{"compound": "amorphous SiO2 surface bearing 4.1 Si-CH3 groups per square nanometer", "system": "etch step (*O)3Si(CH3) + HF(g) + NH3(g) → (*O)2SiF(CH3) + *OH + NH3(g) (HF breaking the Si-O back bond, with NH3 as the proton's relay), Si site, reactant r(Si-O) = 1.61, 1.64, 1.66 Å and r(Si-C) = 1.84 Å, rupture of the 1.66 Å bond, A_cell = 1.45 nm²", "method": "HSE06-D3(BJ)//r²SCAN+rVV10", "remark": "not checked against measurements; a better way to the gas may need less; may include the release of crowding strain; one patch of a glass that a learned potential made; one site of one small amorphous model", "energy required to desorb the volatile reaction product [eV]": 0.77}